{"formula": "BaCo₂Si₂", "sg": "I4/mmm, #139", "case": "(100)-oriented surface, slab thickness = 7.8 Å", "xc": "DFT-PBEsol", "work function Φ [eV]": 2.89}
{"formula": "BaMgAu₂Zn", "sg": "I4̄m2, #119", "case": "(100)-oriented surface, slab thickness = 6.5 Å", "xc": "DFT (LDA)", "work function Φ [eV]": 2.96}
{"formula": "Zr₂AuAl₂", "sg": "P4/mbm, #127", "case": "(100)-oriented surface, slab thickness = 16.4 Å", "xc": "HISS+SOC", "work function Φ [eV]": 3.84}
{"formula": "CsMoTeO6", "sg": "P312", "case": "(11-20) surface, 8.0 Å film", "xc": "DFT-r2SCAN", "work function Φ [eV]": 5.81}